Simulation summary

compound, space group, system, theory, result
TiCo2P2, P-3m1, "(11-20)-oriented surface, 5.4-Å-thick slab", BEEF-vdW, D(E) averaged from about 0.2 eV below to about 0.2 eV above EF 1.082 states/eV per atom
BaLa2Pt, R-3m, "neutral H(i) center, supercell size: 28 atoms", DFT (r2SCAN), maximum change in position of a host atom 0.189 angstrom
RuCo2Cu, P4/mmm, -, r²SCAN+rVV10, D(E) averaged from about 0.4 eV below to about 0.4 eV above EF 0.534 states/eV per atom; spin polarization P close to the Fermi level -21.86 %; maximum spin magnetic moment on a single atom 2.130 μB
La2Ru2Cd, Immm, -, DFT (PBEsol), average volume per atom 22.2 A^3/atom